Q: What does harmonic transition-state theory on r2SCAN+rVV10//rev-vdW-DF2 give for the reaction Ru(C2H5)Cp(CO)2* + O* → Ru(C2H5)(CO)2* + cyclo[CH(O)CHCHCHCH]* on Ru(0001) (remark: the same calculation in rev-vdW-DF2 missed its lab check on barriers; only an estimate, as no saddle converged)?
A: The log10 of the forward rate constant in s⁻¹ at 200 °C, per site at unit coverages is -6.0, the log10 of the forward rate constant in s⁻¹ at 300 °C, per site at unit coverages is -2.4, the log10 of the forward rate constant in s⁻¹ at 400 °C, per site at unit coverages is 0.1 and the log10 of the reverse rate constant in s⁻¹ at 300 °C, per site at unit coverages is -1.2.

Task: estimate the harmonic transition-state theory on optB88-vdW//rev-vdW-DF2 result for loss of a C atom from CH3C(C)O* to the Ir(111) surface, leaving CH3CO* + C* (remark: the same calculation in rev-vdW-DF2 missed its lab check on barriers).
Answer: log10 of the rate constant of the forward reaction in s⁻¹ at 200 °C 4.3, log10 of the rate constant of the forward reaction in s⁻¹ at 300 °C 5.6, log10 of the rate constant of the forward reaction in s⁻¹ at 400 °C 6.5 and log10 of the reverse rate constant in s⁻¹ at 300 °C, per site at unit coverages 5.2

Q: What does harmonic transition-state theory on rev-vdW-DF2 give for the reaction MoH2(Cp)* → MoH(Cp)* + H* on Mo(111) (remark: this method missed its lab check on barriers)?
A: The log10 of the rate constant of the forward reaction in s⁻¹ at 200 °C is 12.0, the log10 of the rate constant of the forward reaction in s⁻¹ at 300 °C is 12.2, the log10 of the rate constant of the forward reaction in s⁻¹ at 400 °C is 12.4 and the log10 of the reverse rate constant in s⁻¹ at 300 °C, per site at unit coverages is 10.7.

Q: What does harmonic transition-state theory on optB88-vdW//rev-vdW-DF2 give for the dissociation step *CH3NCH2CHN(CH2)CH3 → *CH3NCH2CH + *CH3NCH2 on the (111) facet of NiSi terminated by both Ni and Si (remark: the same calculation in rev-vdW-DF2 missed its lab check on barriers)?
A: The log10 of the rate constant of the forward reaction in s⁻¹ at 200 °C is 5.6, the log10 of the rate constant of the forward reaction in s⁻¹ at 300 °C is 7.1, the log10 of the rate constant of the forward reaction in s⁻¹ at 400 °C is 8.2 and the log10 of the reverse rate constant in s⁻¹ at 300 °C, per site at unit coverages is -6.5.

Q: What does harmonic transition-state theory on r2SCAN+rVV10//rev-vdW-DF2 give for the reaction cyclo[C(CH)CHCHCHCH]* → cyclo[C(C)CHCHCHCH]* + H* on Rh(211) (remark: the same calculation in rev-vdW-DF2 missed its lab check on barriers; the slab's lower magnetic state isn't used)?
A: The log10 of the rate constant of the forward reaction in s⁻¹ at 200 °C is 11.8, the log10 of the rate constant of the forward reaction in s⁻¹ at 300 °C is 12.0, the log10 of the rate constant of the forward reaction in s⁻¹ at 400 °C is 12.2 and the log10 of the reverse rate constant in s⁻¹ at 300 °C, per site at unit coverages is 7.2.

Task: estimate the harmonic transition-state theory on rev-vdW-DF2 result for the reaction Mo((CH3)3CN)2(N(CH3)2)(NH)* → Mo((CH3)3CN)2(N(CH3)2)* + NH* on Mo/N-terminated β-Mo2N(001) (remark: this method missed its lab check on barriers; the program warned about an electronic state).
Answer: log10 of the rate constant of the forward reaction in s⁻¹ at 200 °C 1.1, log10 of the rate constant of the forward reaction in s⁻¹ at 300 °C 3.2, log10 of the rate constant of the forward reaction in s⁻¹ at 400 °C 4.6 and log10 of the reverse rate constant in s⁻¹ at 300 °C, per site at unit coverages 3.2

Task: estimate the harmonic transition-state theory on RPBE//rev-vdW-DF2 result for CH3CCH* dissociation to CH3CC* + H* on Ni-terminated δ-Ni2Si(100) (cell axes ordered b < a < c).
Answer: log10 of the rate constant of the forward reaction in s⁻¹ at 200 °C 3.7, log10 of the rate constant of the forward reaction in s⁻¹ at 300 °C 5.4, log10 of the rate constant of the forward reaction in s⁻¹ at 400 °C 6.6, log10 of the reverse rate constant in s⁻¹ at 300 °C, per site at unit coverages 5.9 and log10 of the probability of reaction per surface impingement from the gas at 300 °C -2.5